Computed values

crystal  system  method  remark  result
reaction HI* → H* + I* on Ru(0001) precovered with 1.9 chd per nm²  1.59 nm² cell, chd: 1,3-cyclohexadiene  rev-vdW-DF2  this method missed its lab check on clean surfaces' barriers; the clean surface's value is doubtful; the saddle is mainly another motion than the bond's breaking; the clean surface's cell may differ in width; the top lies below the separated reactants or products  change in apparent activation energy relative to the clean surface, both measured from the gas phase 0.04 eV
Mo diffusion along the Σ5 (210)[001] symmetric tilt grain boundary in fcc Rh  -  RPBE  the same calculation in r2SCAN missed its lab check  Em(Mo_Rh–V_Rh) along [001] 1.26 eV; Em(Mo_Rh–V_Rh) along [1-20] 1.46 eV; Em(Mo_i) along [001], interstitial or interstitialcy 0.90 eV; Em(Mo_i) along [1-20], interstitial or interstitialcy 1.18 eV